Calculated properties

Within rev-vdW-DF2 on r2SCAN+rVV10 geometries, one H2 molecule in amorphous-phase Si4O5N2 (at one cell's bottleneck, in a ring of 6 Si, 3 N and 3 O atoms, centred 2.02 Å from the nearest atom of the undisturbed glass, closest contact H to O 2.31 Å) (remark: not checked against measurements; a learned potential made the glass) is found to have an activation energy for permeation, from the gas phase to the top of the easiest path through the glass of 0.54 eV and a diffusion activation energy E_D (maximum along the most favourable pathway through the glass, measured from the most stable site) of 0.71 eV.
One Cl2 molecule in a-SiO2 with a low mass density (at one cell's bottleneck, in a ring of 10 Si and 10 O atoms, centred 2.81 Å from the nearest atom of the undisturbed glass, closest contact Cl to O 2.98 Å) was studied in PBE0-D3(BJ) on r2SCAN+rVV10 geometries (remark: not checked against measurements; the glass is a bond-switching model), where its activation energy for permeation, from the gas phase to the top of the easiest path through the glass equals -0.19 eV and its diffusion activation energy E_D (maximum along the most favourable pathway through the glass, measured from the most stable site) equals 0.36 eV.
One CH4 molecule in amorphous SiOCN with 11 at.% H (Si40O40N18C10H14 model) (at one cell's bottleneck, in a ring of 11 Si, 2 C, 2 N and 7 O atoms, centred 2.29 Å from the nearest atom of the undisturbed glass, closest contact H to H 1.88 Å) was studied in rev-vdW-DF2 on r2SCAN+rVV10 geometries (remark: not checked against measurements; the glass is a bond-switching model), where its activation energy for permeation, from the gas phase to the top of the easiest path through the glass equals 0.50 eV and its diffusion activation energy E_D (maximum along the most favourable pathway through the glass, measured from the most stable site) equals 0.85 eV.
Within PBE0-D3(BJ) on r2SCAN+rVV10 geometries, one H2 molecule in hydrogen-containing amorphous carbon (36 at.% H, cell formula C96H54) (at one cell's bottleneck, centred 1.69 Å from the nearest atom of the undisturbed glass, closest contact H to H 1.77 Å) (remark: the same calculation in r2SCAN+rVV10 missed its lab check on average over such films; the glass is a bond-switching model) is found to have an activation energy for permeation, from the gas phase to the top of the easiest path through the glass of 0.51 eV and a diffusion activation energy E_D (maximum along the most favourable pathway through the glass, measured from the most stable site) of 0.64 eV.
Within rev-vdW-DF2 on r2SCAN+rVV10 geometries, one CH4 molecule in amorphous carbon-doped silicon oxide (SiCOH) with a methyl/Si molar ratio of one third (represented by Si30C10O55H30) (at one cell's bottleneck, centred 1.74 Å from the nearest atom of the undisturbed glass, closest contact H to H 2.02 Å) (remark: not checked against measurements; the glass is a bond-switching model) is found to have an activation energy for permeation, from the gas phase to the top of the easiest path through the glass of 0.11 eV and a diffusion activation energy E_D (maximum along the most favourable pathway through the glass, measured from the most stable site) of 0.38 eV.
Within r2SCAN on r2SCAN+rVV10 geometries, one CO2 molecule in methylated silica glass (SiCOH) with three Si atoms for every two methyl groups (simulation cell Si27C18O45H54) (remark: not checked against measurements; the glass is a bond-switching model; in some cells one of the path's saddles is unconfirmed, so the barrier may be too low, or a lower path may be missing, or what the saddle joins is unconfirmed, or the top is approximate, as no saddle converged) is found to have a median E_a for permeation (highest transition state on the easiest route through the glass vs. the free gas, n = 5 cells) of 0.26 eV and a median diffusion barrier over 5 cells (highest point on the lowest-barrier path through the glass, relative to the lowest-energy site) of 0.36 eV.
One CH4 molecule in P-doped amorphous SiO2 (PSG) with eight Si atoms for every P atom (simulation cell Si32P4O74) (at one cell's bottleneck, centred 2.82 Å from the nearest atom of the undisturbed glass, closest contact H to O 2.44 Å) was studied in r2SCAN+rVV10 (remark: not checked against measurements; the glass is a bond-switching model; bonds of the glass change; the gas only turns or shifts at the saddle; counted from a lower form of the glass; one of the path's saddles is unconfirmed, so the barrier may be too low), where its activation energy for permeation, from the gas phase to the top of the easiest path through the glass equals 1.24 eV, its diffusion activation energy E_D (maximum along the most favourable pathway through the glass, measured from the most stable site) equals 1.55 eV and its ZPE correction to the permeation barrier equals 0.11 eV.
One Cl2 molecule in borophosphosilicate glass (BPSG) with 3 B and 2 P atoms per 14 Si atoms (Si28B6P4O75 cell) was studied in PBE0-D3(BJ) on r2SCAN+rVV10 geometries (remark: not checked against measurements; the glass is a bond-switching model; in some cells a lower path may be missing), where its median E_a for permeation (highest transition state on the easiest route through the glass vs. the free gas, n = 5 cells) equals 1.52 eV and its median diffusion barrier over 5 cells (highest point on the lowest-barrier path through the glass, relative to the lowest-energy site) equals 1.71 eV.
One N2 molecule in amorphous-phase ZrO2 (at one cell's bottleneck, in a ring of 4 Zr and 4 O atoms, centred 1.52 Å from the nearest atom of the undisturbed glass, closest contact N to O 2.05 Å) was studied in PBE0-D3(BJ) on r2SCAN+rVV10 geometries (remark: not checked against measurements; a learned potential made the glass; for the intact gas, which may also react with the glass; a lower path may be missing), where its activation energy for permeation, from the gas phase to the top of the easiest path through the glass equals 5.00 eV and its diffusion activation energy E_D (maximum along the most favourable pathway through the glass, measured from the most stable site) equals 3.62 eV.
Within rev-vdW-DF2 on r2SCAN+rVV10 geometries, one CO molecule in organosilicate glass (SiCOH) with CH2 as a quarter of its bridges (modelled as Si32C16O48H32) (remark: not checked against measurements; the glass is a bond-switching model; in some cells the top is approximate, as no saddle converged) is found to have a median E_a for permeation (highest transition state on the easiest route through the glass vs. the free gas, n = 5 cells) of 0.64 eV and a median diffusion barrier over 5 cells (highest point on the lowest-barrier path through the glass, relative to the lowest-energy site) of 0.92 eV.
Within r2SCAN+rVV10, one Ar atom in amorphous Si36N22C28H54 (SiCN:H, [H] = 39 at.%) (at one cell's bottleneck, centred 2.02 Å from the nearest atom of the undisturbed glass, closest contact Ar to H 2.22 Å) (remark: not checked against measurements; the glass is a bond-switching model) is found to have an activation energy for permeation, from the gas phase to the top of the easiest path through the glass of 0.60 eV, a diffusion activation energy E_D (maximum along the most favourable pathway through the glass, measured from the most stable site) of 0.71 eV and a ZPE correction to the permeation barrier of 0.02 eV.
One H2 molecule in amorphous SiO2 with one OH group to six Si (modelled as Si36O75H6) (at one cell's bottleneck, in a ring of 10 Si and 10 O atoms, centred 1.65 Å from the nearest atom of the undisturbed glass, closest contact H to H 2.01 Å) was studied in r2SCAN on r2SCAN+rVV10 geometries (remark: not checked against measurements; the glass is a bond-switching model), where its activation energy for permeation, from the gas phase to the top of the easiest path through the glass equals 0.52 eV and its diffusion activation energy E_D (maximum along the most favourable pathway through the glass, measured from the most stable site) equals 0.56 eV.